ordered Ir₂Si₀.₅Ge₀.₅ (Pmn2₁), +3.6% shear, axes [100] and [001]
functional: PBEsol
density of states within about 0.4 eV of the Fermi energy: 0.514 states/eV per atom
ΔE vs. the undeformed cell: 6.243 meV per atom
shearing stress (τ): 4.056 GPa

ordered Ta₂.₅Nb₂.₅Mn (Pmm2), Pmm2 atomic arrangement with 34% mixed pairs
functional: optB88-vdW
density of states within about 0.4 eV of the Fermi energy: 1.031 states/eV per atom

Sr3Ca3Ge10 (C2)
functional: HSE06
density of states within about 0.4 eV of the Fermi energy: 0.315 states/eV per atom

ScGeTe₄ (Cmc2₁)
functional: rev-vdW-DF2
density of states within about 0.4 eV of the Fermi energy: 0.445 states/eV per atom

ZrPtGe (zirconium platinum germanide) (Pnma), +1% (001) biaxial strain, out-of-plane dimension fixed
functional: PBEsol
density of states within about 0.4 eV of the Fermi energy: 0.301 states/eV per atom
ΔE vs. the undeformed cell: 3.988 meV per atom
average of the two in-plane principal stresses (tension taken as positive): 3.932 GPa

V-Mo compound V₁₁Mo (Immm)
functional: PBEsol
density of states within about 0.4 eV of the Fermi energy: 1.505 states/eV per atom

NbMo₂O₈ (niobium molybdenum oxide) (P3̄m1), at the lattice parameters of CrMo₂O₈
functional: r2SCAN+rVV10
density of states within about 0.4 eV of the Fermi energy: 0.266 states/eV per atom

ordered Zr₀.₅Ti₀.₅N (C2), -4.5% (010) biaxial strain, out-of-plane dimension fixed
functional: PBEsol
density of states within about 0.4 eV of the Fermi energy: 0.345 states/eV per atom
ΔE vs. the undeformed cell: 99.68 meV per atom
average of the two in-plane principal stresses (tension taken as positive): -37.33 GPa